gas-phase reaction Sb(NMe2)3 → SbH(NMe2)2 + MeN=CH2 by ωB97M-V//PBE0-D3(BJ) (remark: not checked against measurements) => reaction enthalpy change, ΔH_rxn (298 K) 108.6 kJ mol⁻¹, Gibbs free energy of reaction at 298 K and 1 bar 56 kJ mol⁻¹, Gibbs free energy of reaction at 500 K and 1 bar 19 kJ mol⁻¹, Gibbs free energy of reaction at 700 K and 1 bar -18 kJ mol⁻¹
gas-phase silylation Ru(acac)2(CO)2 + Si2H6 → Ru(SiH3)(acac)(CO)2 + SiH3OC(CH3)(CHC(CH3)(O)), acac: acetylacetonate by PW6B95-D3(BJ)//ωB97X-D3(BJ) (remark: not checked against measurements; part of the path wasn't followed, so the barrier may be higher; a far lower saddle may exist) => activation enthalpy at 298 K relative to the separated reactants on the singlet surface 122.7 kJ mol⁻¹